Relaxed structures from a DFT study of AlI3 adsorbed on Al/Co-terminated CoAl(110) precovered with 6.6 CO per nm²

They can include metastable forms and reference structures, such as a clean host or a free molecule. Learned potentials proposed many of the starting structures, and made any amorphous part.

A slab (Al33C6Co32I3O6), relaxed in rev-vdW-DF2 with the first 32 atoms held:
80
Lattice="9.8332 0 0 -3.2777 9.2708 0 0 0 25" pbc="T T F"
Al 0 0 6
Co 2.458 0 6
Al 4.917 0 6
Co 7.375 0 6
Co -0.819 2.318 6
Al 1.639 2.318 6
Co 4.097 2.318 6
Al 6.555 2.318 6
Al -1.639 4.635 6
Co 0.819 4.635 6
Al 3.278 4.635 6
Co 5.736 4.635 6
Co -2.458 6.953 6
Al 0 6.953 6
Co 2.458 6.953 6
Al 4.917 6.953 6
Co 0.819 1.159 8.007
Al 3.278 1.159 8.007
Co 5.736 1.159 8.007
Al 8.194 1.159 8.007
Al 0 3.477 8.007
Co 2.458 3.477 8.007
Al 4.917 3.477 8.007
Co 7.375 3.477 8.007
Co -0.819 5.794 8.007
Al 1.639 5.794 8.007
Co 4.097 5.794 8.007
Al 6.555 5.794 8.007
Al -1.639 8.112 8.007
Co 0.819 8.112 8.007
Al 3.278 8.112 8.007
Co 5.736 8.112 8.007
Co 2.427 0.016 10.003
Al 9.816 0.001 10.002
Al 1.626 2.319 9.992
Co 4.078 2.31 10.005
Al 6.549 2.308 9.986
Co 8.997 2.32 10.01
Co 0.847 4.637 10.026
Al 3.283 4.641 9.993
Co 5.753 4.634 9.997
Al -1.617 4.653 10.008
Al 0.008 6.949 10.022
Co -2.449 6.966 10.018
Al 4.919 6.954 10.014
Al 1.634 9.265 10.009
Co 2.488 6.957 10.051
Co 4.073 9.246 10.064
Al 4.909 3.473 11.946
Al 3.237 1.123 12.05
Al 8.149 1.141 12.021
Co 0.755 1.188 12.036
Co 5.707 1.181 12.043
Al -0.008 3.503 11.991
Co 2.459 3.458 12.022
Co 7.372 3.471 12.019
Co -0.815 5.819 12.036
Co 4.129 5.768 12.041
Al 6.591 5.789 11.995
Co 0.82 8.137 11.955
Al 1.658 5.829 12.085
Al -1.599 8.14 12.064
Co 5.751 8.1 12.05
Al 3.251 8.101 12.408
C 0.35 1.402 13.726
C 5.389 1.556 13.716
C 4.501 5.43 13.716
C 2.474 3.396 13.768
C 7.394 3.474 13.757
C 6.062 7.91 13.758
Al 0.706 8.104 14.304
I -0.189 5.601 14.616
O -0.002 1.586 14.818
O 5.153 1.861 14.813
O 4.788 5.167 14.811
O 2.487 3.36 14.925
O 7.396 3.45 14.915
O 6.292 7.757 14.885
I 3.083 8.013 15.381
I -0.654 9.219 16.119

A slab (Al33C6Co32I3O6), relaxed in rev-vdW-DF2 with the first 32 atoms held:
80
Lattice="9.8332 0 0 -3.2777 9.2708 0 0 0 25" pbc="T T F"
Al 0 0 6
Co 2.458 0 6
Al 4.917 0 6
Co 7.375 0 6
Co -0.819 2.318 6
Al 1.639 2.318 6
Co 4.097 2.318 6
Al 6.555 2.318 6
Al -1.639 4.635 6
Co 0.819 4.635 6
Al 3.278 4.635 6
Co 5.736 4.635 6
Co -2.458 6.953 6
Al 0 6.953 6
Co 2.458 6.953 6
Al 4.917 6.953 6
Co 0.819 1.159 8.007
Al 3.278 1.159 8.007
Co 5.736 1.159 8.007
Al 8.194 1.159 8.007
Al 0 3.477 8.007
Co 2.458 3.477 8.007
Al 4.917 3.477 8.007
Co 7.375 3.477 8.007
Co -0.819 5.794 8.007
Al 1.639 5.794 8.007
Co 4.097 5.794 8.007
Al 6.555 5.794 8.007
Al -1.639 8.112 8.007
Co 0.819 8.112 8.007
Al 3.278 8.112 8.007
Co 5.736 8.112 8.007
Co 2.439 0.018 10.021
Al 9.826 0.006 10.003
Al 1.62 2.33 10.002
Co 4.077 2.314 10.015
Al 6.55 2.309 10.001
Co 8.996 2.324 10.026
Co 0.834 4.646 10.03
Al 3.285 4.631 10.003
Co 5.747 4.621 10.026
Al -1.627 4.652 10.036
Co 2.482 6.941 10.02
Al 4.934 6.939 10.001
Co -2.453 6.971 10.03
Al -0.001 6.951 10.012
Al 1.636 9.267 9.961
Co 4.101 9.251 10.015
Co 5.645 1.03 11.994
Al 8.136 1.139 12.018
Al 4.917 3.415 12.018
Al -0.03 3.516 12.02
Al 6.603 5.779 12.018
Co 0.895 8.219 11.965
Co 0.776 1.182 12.054
Al 3.209 1.195 12.053
Co 7.346 3.436 12.082
Co 2.445 3.494 12.061
Al 1.66 5.835 12.063
Co 4.134 5.761 12.054
Co -0.769 5.865 12.068
Al -1.609 8.145 12.065
Al 3.334 8.059 12.053
Co 5.756 8.106 12.06
C 1.622 9.249 13.318
C 0.46 1.408 13.76
C 7.249 3.297 13.812
C 2.422 3.522 13.811
C 4.459 5.534 13.758
C 5.782 8.095 13.81
I -0.573 6.187 14.647
O 1.596 9.213 14.586
O 0.2 1.594 14.875
O 4.726 5.347 14.871
O 7.188 3.21 14.967
O 2.401 3.544 14.968
O 5.803 8.084 14.968
Al 0.872 8.191 15.909
I 2.445 0.225 17.137
I 2.667 6.995 17.12

A slab (Al33C6Co32I3O6), relaxed in rev-vdW-DF2 with the first 32 atoms held:
80
Lattice="9.8332 0 0 -3.2777 9.2708 0 0 0 25" pbc="T T F"
Al 0 0 6
Co 2.458 0 6
Al 4.917 0 6
Co 7.375 0 6
Co -0.819 2.318 6
Al 1.639 2.318 6
Co 4.097 2.318 6
Al 6.555 2.318 6
Al -1.639 4.635 6
Co 0.819 4.635 6
Al 3.278 4.635 6
Co 5.736 4.635 6
Co -2.458 6.953 6
Al 0 6.953 6
Co 2.458 6.953 6
Al 4.917 6.953 6
Co 0.819 1.159 8.007
Al 3.278 1.159 8.007
Co 5.736 1.159 8.007
Al 8.194 1.159 8.007
Al 0 3.477 8.007
Co 2.458 3.477 8.007
Al 4.917 3.477 8.007
Co 7.375 3.477 8.007
Co -0.819 5.794 8.007
Al 1.639 5.794 8.007
Co 4.097 5.794 8.007
Al 6.555 5.794 8.007
Al -1.639 8.112 8.007
Co 0.819 8.112 8.007
Al 3.278 8.112 8.007
Co 5.736 8.112 8.007
Co 2.439 0.018 10.02
Al 9.827 0.006 10.003
Al 1.62 2.33 10.002
Co 4.077 2.314 10.015
Al 6.55 2.309 10.001
Co 8.996 2.323 10.027
Co 0.834 4.646 10.03
Al 3.286 4.631 10.003
Co 5.747 4.62 10.026
Al -1.627 4.652 10.036
Co 2.482 6.941 10.02
Al 4.934 6.939 10.001
Co -2.453 6.97 10.03
Al -0.001 6.951 10.012
Co 4.101 9.25 10.016
Al 1.636 9.267 9.961
Co 5.645 1.029 11.994
Al 8.136 1.138 12.018
Al 4.917 3.414 12.017
Al -0.03 3.515 12.02
Al 6.603 5.778 12.018
Co 0.895 8.218 11.965
Co 0.777 1.181 12.054
Al 3.209 1.194 12.054
Co 7.346 3.434 12.082
Co 2.445 3.494 12.061
Al 1.661 5.834 12.063
Co 4.134 5.76 12.054
Co -0.768 5.864 12.068
Al -1.608 8.145 12.064
Al 3.335 8.059 12.054
Co 5.757 8.104 12.06
C 1.622 9.248 13.318
C 0.458 1.404 13.76
C 7.244 3.29 13.811
C 2.415 3.524 13.811
C 4.458 5.529 13.758
C 5.791 8.086 13.81
I -0.573 6.184 14.647
O 1.595 9.213 14.586
O 0.197 1.587 14.876
O 4.724 5.338 14.87
O 7.179 3.198 14.966
O 2.389 3.547 14.968
O 5.819 8.069 14.967
Al 0.873 8.189 15.908
I 2.445 0.222 17.138
I 2.67 6.994 17.115

A slab (Al33C6Co32I3O6), relaxed in rev-vdW-DF2 with the first 32 atoms held:
80
Lattice="9.8332 0 0 -3.2777 9.2708 0 0 0 25" pbc="T T F"
Al 0 0 6
Co 2.458 0 6
Al 4.917 0 6
Co 7.375 0 6
Co -0.819 2.318 6
Al 1.639 2.318 6
Co 4.097 2.318 6
Al 6.555 2.318 6
Al -1.639 4.635 6
Co 0.819 4.635 6
Al 3.278 4.635 6
Co 5.736 4.635 6
Co -2.458 6.953 6
Al 0 6.953 6
Co 2.458 6.953 6
Al 4.917 6.953 6
Co 0.819 1.159 8.007
Al 3.278 1.159 8.007
Co 5.736 1.159 8.007
Al 8.194 1.159 8.007
Al 0 3.477 8.007
Co 2.458 3.477 8.007
Al 4.917 3.477 8.007
Co 7.375 3.477 8.007
Co -0.819 5.794 8.007
Al 1.639 5.794 8.007
Co 4.097 5.794 8.007
Al 6.555 5.794 8.007
Al -1.639 8.112 8.007
Co 0.819 8.112 8.007
Al 3.278 8.112 8.007
Co 5.736 8.112 8.007
Al 0.004 0.004 9.953
Al 4.933 0.009 10.015
Al 1.63 2.319 10
Co 4.074 2.325 10.011
Al 6.538 2.309 10.013
Co 8.995 2.323 10.024
Co 0.817 4.626 10.041
Al 3.269 4.64 10.019
Co 5.725 4.642 10.023
Al 8.19 4.63 10.005
Co -2.441 6.942 9.996
Al 0.017 6.944 9.999
Co 2.469 6.961 10.05
Al 4.918 6.957 10.005
Co -0.806 9.267 10.001
Co 4.111 9.264 10.039
Co 0.749 1.051 11.969
Al 3.255 1.159 12.022
Co 5.713 1.162 11.983
Al 4.886 3.47 12.021
Al 6.553 5.842 12.015
Al -1.582 8.062 11.986
Co 5.847 8.228 11.965
Al 8.144 1.206 12.087
Al -0.017 3.432 12.071
Co 2.418 3.449 12.089
Co 7.328 3.495 12.056
Co -0.808 5.763 12.056
Al 1.647 5.794 12.056
Co 4.115 5.818 12.078
Co 0.818 8.127 12.056
Al 3.314 8.119 12.124
C -3.158 9.207 13.298
C 2.473 3.257 13.82
C 6.964 3.601 13.758
C -0.815 5.725 13.805
C 4.192 5.846 13.814
C 0.531 8.334 13.762
O -3.041 9.16 14.558
I 6.656 0.288 14.787
O 6.696 3.724 14.881
O 0.279 8.46 14.889
O 2.554 3.139 14.97
O -0.809 5.703 14.962
O 4.21 5.836 14.973
Al 9.087 0.237 16.04
I -0.368 2.551 16.847
I 5.915 7.578 17.58

A slab (Al33C6Co32I3O6), relaxed in rev-vdW-DF2 with the first 32 atoms held:
80
Lattice="9.8332 0 0 -3.2777 9.2708 0 0 0 27.5" pbc="T T F"
Al 0 0 6
Co 2.458 0 6
Al 4.917 0 6
Co 7.375 0 6
Co -0.819 2.318 6
Al 1.639 2.318 6
Co 4.097 2.318 6
Al 6.555 2.318 6
Al -1.639 4.635 6
Co 0.819 4.635 6
Al 3.278 4.635 6
Co 5.736 4.635 6
Co -2.458 6.953 6
Al 0 6.953 6
Co 2.458 6.953 6
Al 4.917 6.953 6
Co 0.819 1.159 8.007
Al 3.278 1.159 8.007
Co 5.736 1.159 8.007
Al 8.194 1.159 8.007
Al 0 3.477 8.007
Co 2.458 3.477 8.007
Al 4.917 3.477 8.007
Co 7.375 3.477 8.007
Co -0.819 5.794 8.007
Al 1.639 5.794 8.007
Co 4.097 5.794 8.007
Al 6.555 5.794 8.007
Al -1.639 8.112 8.007
Co 0.819 8.112 8.007
Al 3.278 8.112 8.007
Co 5.736 8.112 8.007
Al 0.013 0.006 9.999
Al 4.926 0.003 10.013
Co 7.386 0.013 10.03
Co -0.819 2.317 9.984
Al 1.638 2.304 9.999
Co 4.1 2.319 10.034
Al 6.559 2.333 10
Co 0.811 4.621 10.031
Al 3.268 4.635 10.013
Al 8.181 4.627 10
Co 5.706 4.656 10.013
Al 0.001 6.944 10.013
Co 2.456 6.955 10.023
Al 4.915 6.962 10.013
Co 7.374 6.95 10.034
Co -0.791 9.251 10.008
Co 0.831 1.151 11.923
Co 7.366 3.483 11.926
Al 3.281 1.141 12.038
Al 1.621 5.777 12.019
Al -1.621 8.115 12.037
Al 3.289 8.135 12.019
Co 5.763 1.202 12.075
Al 8.219 1.187 12.056
Al -0.018 3.444 12.057
Co 2.438 3.435 12.074
Al 4.917 3.498 12.054
Co -0.851 5.755 12.075
Co 4.071 5.813 12.075
Al 6.535 5.787 12.054
Co 0.836 8.1 12.08
Co 5.769 8.146 12.074
C 5.893 1.357 13.801
C 2.405 3.215 13.797
C -0.957 5.585 13.802
C 3.864 5.96 13.799
C 0.869 8.078 13.825
C 5.966 8.25 13.797
O 3.688 6.085 14.939
O 5.952 1.416 14.959
O 2.429 3.091 14.952
O -0.997 5.511 14.959
O 0.892 8.064 14.984
O 6.093 8.269 14.951
I -0.539 2.121 16.584
I 5.809 4.573 16.995
Al 7.655 3.293 18.02
I 7.877 3.172 20.472
